First-principles data

formula; symmetry; system; theory; remark; result
GaAs; F-43m, no. 216; Sb on As's site at the intrinsic stacking fault on (111), q = 0, with respect to the same defect in the bulk; HSE06 on r²SCAN geometries (VASP); not checked against measurements; "site energy (0.4 Å from the fault's middle towards the anion face, in hexagonal stacking) -0.023 eV; site energy (2.9 Å from the fault's middle towards the cation face, in hexagonal stacking) -0.016 eV"
Ru; P63/mmc, no. 194; solute Cu on the (0001) surface, one Cu atom for each 8.1 Å of step, square-microfaceted close-packed A step, on a non-reconstructed (01-19) vicinal face whose terraces average 10.5 Å across and are bounded alternately by A and B steps, measured from Cu embedded mid-terrace in place of an outermost-layer Ru atom; r²SCAN+rVV10 on rescaled PBEsol geometries; not checked against measurements; "site energy (in place of a step-edge Ru atom) -0.37 eV; site energy (in place of a top-layer Ru atom at the step's foot) 0.32 eV; site energy (attached to the step as an adatom, with the extra Ru atom at the bulk's energy) -0.23 eV; site energy (as an adatom on the terrace, with the extra Ru atom at the bulk's energy) 0.65 eV"